Computed values

At the rev-vdW-DF2 level, C2H5 adsorbate on Al/Cu-terminated η2-CuAl(001) slab (axes b < c < a) (remark: this method missed its lab check) shows a formation energy relative to CH4(g) and H2(g) of 0.63 eV.

At the r2SCAN level, interstitial tantalum (Ta_i) diffusion in diniobium nitride (space group P-31m) (remark: not checked against measurements; a lower, disordered structure isn't counted; a lower path may be missing) shows a migration barrier within the (001) plane of 0.73 eV, a formation energy of the highest transition state for Ta migration, referenced to bulk Ta of 8.58 eV and an activation energy for migration as a true interstitial, with no stop on a host atom's site of 0.40 eV.

At the optB86b-vdW on r²SCAN geometries level, rhenium diffusion via vacancies in ScAl (space group Pm-3m) (replacing aluminum, with an aluminum-site vacancy as its partner) (remark: not checked against measurements; activation energies built on it missed their lab check) shows an activation energy for migration in three dimensions of 2.90 eV and a highest saddle-point energy for solute jumps, relative to the most stable solute–vacancy pair of 2.77 eV.

According to TASK, a complex of one nitrogen vacancy and 2 hydrogen atoms near the interface of Al2O3 on Al0.25Ga0.75N(0001) (1.5 Å deep in Al0.25Ga0.75N, interface 1, Ga-face (0001) Al0.25Ga0.75N/Al2O3) (remark: one site in one model; the passivant doesn't stay bonded at the defect; the defect moves or rebonds away from this site; an unsure charge correction; its depth differs with its charge; the same calculation in HSE06 missed its lab check) has a thermodynamic charge-state transition energy (+5/+3) from the valence band top of Al0.25Ga0.75N of 1.05 eV.

At the rev-vdW-DF2 level, the reaction Ni(acac)2* → Ni(acac)* + acac* on Ni/Si-terminated NiSi(111) precovered with 7.8 Ni per nm² (1.54 nm² cell, acac: acetylacetonate) (remark: this method missed its lab check on clean surfaces' barriers; the surface itself rearranges; DFT didn't follow the whole path) shows an activation energy from the adsorbed reactant of 0.82 eV and an apparent activation energy relative to the gas-phase reactant of -2.06 eV.

At the HSE06 level, the N_O–La_Zr pair in HZO (space group Pc) (ordered alloy, ground-state structure in each charge state) (remark: not checked against measurements) shows a lowest principal value of the force dipole tensor at defect charge q = 0 (positive when it dilates the crystal) of 11.1 eV, a P2 (q = 0), elastic dipole tensor eigenvalue with P1 ≤ P2 ≤ P3 (positive for expansion) of 18.9 eV and a maximum eigenvalue of the elastic dipole tensor Pij for q = 0 (positive = expansive) of 21.2 eV.

According to rev-vdW-DF2 on r²SCAN+rVV10 geometries, the reaction Si-O + HCl → Si-Cl + H-O of one molecule with one Si-O bond in Si40O40N18C10H14 model of amorphous SiOCN with 11 at.% hydrogen (one typical bond, r = 1.62 Å, θ(Si–O–Si) = 120°, nearest neighbors of attacked Si: 3 O and 1 N, of leaving O: 2 Si) (remark: barely checked against measurements; the glass is a bond-switching model; probably about 0.2 eV too low, to judge by coupled cluster on molecules; the attacked bond doesn't fully break; a higher saddle may lie on the way) has an ETS (vs. free gas + empty glass) of 1.80 eV and a transition-state energy above the molecule's lowest state beside the bond of 1.94 eV.

At the r2SCAN level, Zr solute atom at the Σ3 (111) symmetric tilt grain boundary about [1-10] in fcc Al (Γ = 1/0.83 atoms/nm²) (remark: this method missed its lab check; may depend on the cell's size) shows a segregation energy at the most stable site, relative to a substitutional site in bulk Al (negative = favorable segregation) of -0.10 eV.

According to HSE06, Al on Hf's site next to interstitial Cu in monoclinic HfO2 (space group P21/c) (charge +1, spin 1/2, about C1 symmetry, nucleus: O with 1 Cu at 1.90 Å, 1 Al at 2.13 Å and 2 Hf at 2.18 to 2.25 Å, 1.9 Å from the atom with the most spin) has a principal component of A(¹⁷O) with the smallest absolute value of -15.0 MHz, an oxygen-17 hyperfine interaction tensor eigenvalue with the middle absolute value of -15.1 MHz, a ¹⁷O HFC principal value Aii (greatest in magnitude) of -66.3 MHz and a core-polarization contribution to the ¹⁷O isotropic hyperfine coupling constant of 13.7 MHz.

At the PBEsol on r²SCAN geometries level, the point defect Cd_Si in iridium monosilicide (space group Pnma) (rich limits from the elemental reference phases or the onset of spontaneous vacancy formation, neglecting secondary compound phases) (remark: not checked against measurements) shows a solution energy of Cd under Ir-rich conditions, relative to bulk Cd of 1.35 eV and a solution energy of Cd under Si-rich conditions, relative to bulk Cd of 2.81 eV.

At the rev-vdW-DF2 level, CH3Br adsorbed on Si-terminated Mo5Si3(110) shows a shortest Br–Mo bond length between adsorbate and surface of 2.68 angstrom, a maximum C-H bond length within the adsorbate of 1.10 angstrom and a C–Br bond length in the adsorbate of 2.03 angstrom.

According to HSE06, the point defect Ir_Ga in zinc blende gallium arsenide (space group F-43m) (lowest-energy configuration for each charge state) (remark: the spin is unsure) has a lowest principal value of the force dipole tensor at defect charge q = 0 (positive when it dilates the crystal) of -4.9 eV, a P2 (q = 0), elastic dipole tensor eigenvalue with P1 ≤ P2 ≤ P3 (positive for expansion) of 0.7 eV and a maximum eigenvalue of the elastic dipole tensor Pij for q = 0 (positive = expansive) of 0.7 eV.